Simulation summary

| Crystal | Space group | Case | Theory | Remark | Result |
|---|---|---|---|---|---|
| Al4ErLa | P6/mmm, #191 | - | r2SCAN | - | average volume per atom 22.3 A^3/atom |
| Re4ZrY | P-3m1, #164 | (0001) facet | PBE | - | γ_surf 2.10 J m⁻² |
| V2Nb3Ge3 | P6_3/mcm, #193 | - | r2SCAN | the magnetic order is undecided | maximum local magnetic moment 0.09 μ_B; magnetization 0.04 T; modulus of the electron spin polarization P(EF) 17 %; ferromagnetic stabilization energy relative to the lowest competing magnetic order 3 meV per magnetic atom |
| Ru2NiKAs3 | Immm, #71 | - | r2SCAN+rVV10 | - | magnetic moment per atom 0.00 μB/atom |
| HfScSb | Cmcm, #63 | - | a learned potential, on slabs that it relaxed and DFT didn't | - | weighted surface energy ⟨γ⟩ from the Wulff construction (slabs optimised with an ML potential, not with DFT) 1.13 J m⁻²; Wulff area fraction of the main facet family from slabs relaxed with a machine-learning potential but not with DFT 43 %; flatness of the Wulff construction from slabs optimized with a machine-learned interatomic potential and not with DFT 1.56; elongation of the equilibrium crystal shape from slabs relaxed with a machine-learned potential rather than DFT 1.01; sphericity of the equilibrium crystal shape from slabs relaxed with a machine-learning potential rather than DFT 0.86 |
| Sn2Ir2La | P4/nmm, #129 | - | r2SCAN | - | volumetric mass density 11.53 g/cm3; decomposition energy ΔEd (compound minus competing phases) -24 meV per atom; cohesive energy 5.62 eV per atom; total DOS at the Fermi energy 0.53 per eV per atom |
| +1.6%-strained GaSb | - | - | golden rule with model ε(q) on k·p from HSE with spin-orbit coupling, exact exchange interpolated by composition | - | log10 of the direct Auger recombination coefficient for holes -28.59 cm⁶/s |
| PaB2 | P6/mmm, #191 | - | PBE | - | volumetric mass density 11.69 g/cm3; decomposition energy ΔEd (compound minus competing phases) -116 meV per atom; cohesive energy 7.15 eV per atom; total DOS at the Fermi energy 0.57 per eV per atom |
| GeIrS | Pca21 | (001) surface | r2SCAN+rVV10 | - | γ_surf 0.98 J m⁻² |
| CdTe (dopant: Na, doping density: 10^19.9/cm³, growth: 650 °C at anion share 1) | - | - | VASP (PBEsol) | - | log10 of the compensating charge concentration in cm⁻³ 18.98 |
| ZrMgSc2As4 | I4/mmm, #139 | pair: Mg Zr | a learned potential | - | ML-potential energy change for the most favourable interchange of two atoms (ML-relaxed cells, not DFT-relaxed) 0.03 eV; energy above the parent crystal of the most favorable other chemical ordering, from a machine-learning interatomic potential in cells optimized by it and not by DFT (smallest cells, or any if clearly below the parent) -8 meV per atom |
| CdTe, doped with 10^18.8 cm⁻³ P, grown at 1000 °C with anion share 0.3 | - | - | VASP (PBEsol with hybrid band edges) | in holes, at the solubility limit | log10 of the doping limit in cm⁻³ 18.42 |
| RhScRa3O6 | C2/m, #12 | - | r2SCAN | - | volumetric mass density 8.03 g/cm3; cohesive energy 5.42 eV per atom |
| negatively charged NV center with a back carbon atom in cubic SiC strained by (−0.8%, −0.8%, 0%) | - | - | PBE spin-spin tensor | - | D_ZFS 2108 MHz; E (ZFS) 448 MHz |
| Rh2(difluoroterephthalate)(fumarate)(pyrazine) | - | - | r2SCAN-D4 | - | BE of CF4 24.5 kJ/mol; BE of NF3 21.9 kJ/mol; density (calc.) 1.05 g/cm3; limiting pore diameter 5.3 Å |
| PtGe2 | Pnnm | compare: mixture | BEEF-vdW | - | E_f (BEEF-vdW) -0.275 eV per atom; standard deviation σ_BEEF of the formation energy E_f 0.115 eV per atom; spread of ΔE = E − E(competing-phase mixture) 30 meV per atom; fraction of ensemble samples in which its formation from the competing phases is energetically favourable 25 % |